Calculated properties

Al1 In1 O5 Sn1 (#58) by r²SCAN+rVV10 -> density ρ 4.97 g/cm³, E_compound − E_competing phases 126 meV per atom, E_coh 5.27 eV/atom
Ca1 Co1 Te4 Zn2 (#31) by r²SCAN -> density ρ 4.85 g/cm³, E_compound − E_competing phases 159 meV per atom, E_coh 2.99 eV/atom
Ga2 Ge7 (#53) by r²SCAN -> density ρ 5.36 g/cm³, E_compound − E_competing phases 30 meV per atom, E_coh 3.62 eV/atom, DOS at the Fermi level 0.12 per eV per atom
Au1 Ga1 Hf1 O3 (#14) by r²SCAN -> density ρ 10.56 g/cm³, E_compound − E_competing phases 133 meV per atom, E_coh 5.90 eV/atom, DOS at the Fermi level 0.11 per eV per atom
Hf2GeO2 (I4/mmm) by r²SCAN -> density ρ 10.73 g/cm³, E_compound − E_competing phases 194 meV per atom, E_coh 6.82 eV/atom, DOS at the Fermi level 0.29 per eV per atom
Ga6 Se1 (#166) by r²SCAN -> density ρ 4.97 g/cm³, E_compound − E_competing phases 61 meV per atom, E_coh 2.93 eV/atom
Mo2 O7 Sr1 (#1) by r²SCAN -> density ρ 4.48 g/cm³, E_compound − E_competing phases 17 meV per atom, E_coh 5.77 eV/atom
Ni1 O6 Sb3 (#13) by r²SCAN+U+rVV10 -> density ρ 5.95 g/cm³, E_compound − E_competing phases 54 meV per atom
Co1 O4 Sn1 (#166) by r²SCAN+U+rVV10 -> density ρ 5.82 g/cm³, E_compound − E_competing phases 329 meV per atom
F2 Te3 Zr2 (#2) by r²SCAN+rVV10 -> density ρ 5.74 g/cm³, E_compound − E_competing phases 34 meV per atom, E_coh 5.14 eV/atom, DOS at the Fermi level 0.09 per eV per atom
Ba1 Bi1 Cs1 (#62) by r²SCAN+rVV10 -> density ρ 5.38 g/cm³, E_compound − E_competing phases -40 meV per atom, E_coh 2.78 eV/atom
O2 Pb1 Ti1 (#14), spin polarization neglected by r²SCAN+U+rVV10 -> density ρ 7.62 g/cm³, DOS at the Fermi level 0.232 per eV per atom